First-principles data

crystal & system & method & remark & stiffness tensor element c$_{44}$ [GPa] & stiffness tensor element c$_{55}$ [GPa] & stiffness tensor element c$_{66}$ [GPa] \\
\hline
Sc,Ta-codoped polar orthorhombic ZrO$_2$ (Pca2₁) with 12.5% Sc and 12.5% Ta on the cation sites & 0 GPa, Zr$_{24}$Sc$_4$Ta$_4$O$_{64}$ quasirandom supercell, single configuration, single domain, 1-axis on the long axis, 3-axis on the polarization vector as defined from cubic fluorite & r²SCAN & not checked against measurements & 84 & 79 & 118 \\